Computed values

crystal; space group; system; functional; remark; theoretical minimum vertical band gap [eV]
SrMgSn (100) surface; Pnma; 8.1 Å film; r²SCAN+rVV10; doubtful: the gap is so narrow that the bands may be crossed or inverted; 0.070
KHI2 (100) surface; I4/mcm; 3.9 Å film; HSE12s; -; 4.978
InGa2PSb2 (010) surface; Cm; 6.4 Å film; HSE06 hybrid DFT; -; 1.207
InAlS2Se; Cmc21; -; HSE12; -; 3.111
SrAg2S2 (0001) surface; P-3m1; 20.7 Å film; HSE06 hybrid DFT; -; 1.755
PbBi2S4; R-3m; -; vdW-DF-cx; -; 0.794
Bi3SbSe6 (010) surface; P21/m; 8.2 Å film; DFT (PBEsol); -; 1.267
InGa4P4Sb (100) surface; Imm2; 7.9 Å film; WC; -; 1.182
SbSe2; C2/m; sheet, 1 layer; rVV10; -; 1.333
Y4N2STe2; C2/m; (010) surface, 7.9 Å film; r²SCAN+D3(BJ); -; 1.758
BiSb3Se4Te2; Cm; 2D sheet, 3 layers; PBEsol+D3(BJ); -; 0.499
CuInS2; -; slab model of the (010) surface, about 8 Å thick (on the ordered crystal's own axes); r2SCAN meta-GGA; -; 1.009